First-principles data

Calculations on Be-doped layered hexagonal ZnO (41.7% of cation sites, layers held flat) (stress-free, one quasi-random Zn28Be20O48 cell) with r2SCAN meta-GGA (remark: not checked against measurements) yield a ΔE relative to wurtzite of 214.3 meV per formula unit.
With DFT-LDA, we obtain for zinc blende AlN with Lu on 50% of the cation sites (stress-free, one quasi-random Al24Lu24N48 cell) (remark: not checked against measurements) a ΔE relative to wurtzite of 142.0 meV per formula unit.
Calculations on zinc blende GaN doped with Hf on 12.5% of cation sites, charge-compensated by cation vacancies on 4.17% of cation sites (stress-free, one quasi-random Ga40Hf6N48 cell) with r2SCAN meta-GGA (remark: not checked against measurements) yield a ΔE relative to wurtzite of 45.7 meV per formula unit.
With r2SCAN+rVV10, we obtain for rocksalt-structured Al0.75Sc0.25N with substitutional In at a cation fraction of 4.17% (stress-free, one quasi-random Al34Sc12In2N48 cell) (remark: this method missed its lab check) a ΔE relative to wurtzite of 199.2 meV per formula unit.
Calculations on zinc blende AlN doped with Ge on 12.5% of cation sites, charge-compensated by cation vacancies on 4.17% of cation sites (stress-free, one quasi-random Al40Ge6N48 cell) with DFT (PBEsol) (remark: not checked against measurements) yield a ΔE relative to wurtzite of 46.3 meV per formula unit.
With HSE06 on r2SCAN+rVV10 geometries, we obtain for zinc blende AlN with Sc on 33.3% of the cation sites (stress-free, one quasi-random Al32Sc16N48 cell) (remark: not checked against measurements) a ΔE relative to wurtzite of 47.6 meV per formula unit.
Calculations on rocksalt-structured ZnO with substitutional Mg at a cation fraction of 50% (stress-free, one quasi-random Zn24Mg24O48 cell) with DFT-LDA (remark: the same calculation in r2SCAN+rVV10 missed its lab check) yield a ΔE relative to wurtzite of -33.7 meV per formula unit.
Calculations on vacancy-compensated Hf-doped rocksalt AlN (Hf on 12.5% and vacancies on 4.17% of all cation sites) (stress-free, one quasi-random Al40Hf6N48 cell) with r2SCAN+rVV10 (remark: this method missed its lab check) yield a ΔE relative to wurtzite of 204.7 meV per formula unit.
Calculations on GaN:Zn,Ta (4.17 and 2.08 cat%, respectively), layered hexagonal structure with the layers fixed flat (stress-free, one quasi-random Ga45Zn2TaN48 cell) with DFT (PBEsol) (remark: not checked against measurements) yield a ΔE relative to wurtzite of 422.2 meV per formula unit.
With r2SCAN+rVV10, we obtain for layered hexagonal (held flat) Al0.67Sc0.33N with Gd on 8.33% of the cation sites (stress-free, one quasi-random Al28Sc16Gd4N48 cell) (remark: not checked against measurements) a ΔE relative to wurtzite of 105.7 meV per formula unit.
With HSE06 on r2SCAN+rVV10 geometries, we obtain for Cr-doped zinc-blende AlN (8.33% of cations replaced) (stress-free, one quasi-random Al44Cr4N48 cell) (remark: not checked against measurements) a ΔE relative to wurtzite of 51.2 meV per formula unit.
Calculations on zinc blende AlN with In on 25% of the cation sites (stress-free, one quasi-random Al36In12N48 cell) with r2SCAN+rVV10 (remark: not checked against measurements) yield a ΔE relative to wurtzite of 37.1 meV per formula unit.